Calculated properties

PtRh2Sc3 [No. 123], point defect Ti_Sc (next to 4 Pt and 4 Rh), 16.7% Ti; hybrid DFT (HSE06); density of states within about 0.4 eV of the Fermi energy 0.483 states/eV per atom